CdF2(111), reaction Cd* + 2 F* + 2 Ga(NMe2)3(g) → Cd vacancy + Cd(NMe2)2(g) + 2 GaF(NMe2)2(g) at a top Cd atom (originally bonded to 7 F), 1.50 nm² cell
functional: rev-vdW-DF2//r2SCAN+rVV10
remark: r2SCAN+rVV10 missed its lab check on which materials etch
overall reaction energy per atom removed: 3.59 eV

AgCl(100), reaction Ag* + Cl* + C2H6(g) → Ag vacancy + Ag(C2H5)(g) + HCl(g) at a top Ag atom (originally bonded to 4 Cl), 1.81 nm² cell
functional: rev-vdW-DF2//r2SCAN+rVV10
remark: r2SCAN+rVV10 missed its lab check on which materials etch; the whole slab distorted, so it may not be the real surface
overall reaction energy per atom removed: 3.68 eV

BaF2 bulk (space group Fm-3m), etch reaction BaF2(s) + HCl(g) → BaFCl(g) + HF(g)
functional: r2SCAN+rVV10
overall reaction energy per atom removed: 3.76 eV

CoCl2(10-14) with one added CoCl2 unit, reaction Co* + 2 Cl* + 2 H2(g) → CoH2(g) + 2 HCl(g) at the added Co atom (originally bonded to 4 Cl), 1.49 nm² cell
functional: r2SCAN+rVV10
remark: this method missed its lab check on which materials etch
overall reaction energy per atom removed: 4.78 eV

(100) HfF4, reaction Hf* + 4 F* + 3 Hdmae(g) → Hf vacancy + HfF(dmae)3(g) + 3 HF(g) (dmae = 2-dimethylaminoethoxide) at a top Hf atom (originally bonded to 6 F), 1.52 nm² cell
functional: ωB97M-V//r2SCAN+rVV10
remark: r2SCAN+rVV10 missed its lab check on which materials etch
overall reaction energy per atom removed: 3.38 eV

(111) SrF2, reaction Sr* + 2 F* + 2 Hacnac(g) → Sr vacancy + Sr(acnac)2(g) + 2 HF(g) (acnac = 4-iminopent-2-en-2-olate) at a top Sr atom (originally bonded to 7 F), 1.29 nm² cell
functional: RPBE//r2SCAN+rVV10
remark: r2SCAN+rVV10 missed its lab check on which materials etch
overall reaction energy per atom removed: 5.24 eV

ZnF2 bulk (space group P42/mnm), etch reaction ZnF2(s) + THF(g) → ZnF2(THF)(g)
functional: RPBE//r2SCAN+rVV10
remark: only r2SCAN+rVV10 has a lab check's verdict
overall reaction energy per atom removed: 0.84 eV

bulk Ga2O3 (space group C2/m), etch reaction 1/2 Ga2O3(s) + 3 HCl(g) + DME(g) → GaCl3(DME)(g) + 1.5 H2O(g) (DME = 1,2-dimethoxyethane)
functional: ωB97M-V//r2SCAN+rVV10
remark: only r2SCAN+rVV10 has a lab check's verdict
overall reaction energy per atom removed: -1.09 eV

fluorinated bixbyite Y2O3(111) with 3.1 F/nm², reaction Y* + 3 F* + SiI4(g) → Y vacancy + YF2I(g) + SiFI3(g) at a top Y atom (originally bonded to 3 O and 3 F), 1.94 nm² cell
functional: RPBE//r2SCAN+rVV10
remark: r2SCAN+rVV10 missed its lab check on which materials etch
overall reaction energy per atom removed: 5.69 eV

bulk CrF3 (space group R-3c), etch reaction CrF3(s) + 2 Hhfac(g) → CrF(hfac)2(g) + 2 HF(g)
functional: rev-vdW-DF2//r2SCAN+rVV10
remark: only r2SCAN+rVV10 has a lab check's verdict
overall reaction energy per atom removed: 1.52 eV

fluorinated monoclinic ZrO2(-111) surface at a F coverage of 18.0 nm⁻², reaction Zr* + 4 F* + SiH4(g) → Zr vacancy + ZrHF3(g) + SiH3F(g) at a top Zr atom (originally bonded to 6 F; already out on the surface, 6.4 Å from its lattice site), in a rebuilt form of the surface, 1.33 nm² cell
functional: HSE06-D3(BJ)//r2SCAN+rVV10
remark: r2SCAN+rVV10 missed its lab check on which materials etch; the surface has many rebuilt forms, and lower ones may exist; the surface is metastable, as it has a lower form
overall reaction energy per atom removed: 3.52 eV

MnCl2 bulk (space group R-3m), etch reaction MnCl2(s) + 2 C2H6(g) → Mn(C2H5)2(g) + 2 HCl(g)
functional: HSE06-D3(BJ)//r2SCAN+rVV10
remark: only r2SCAN+rVV10 has a lab check's verdict
overall reaction energy per atom removed: 7.05 eV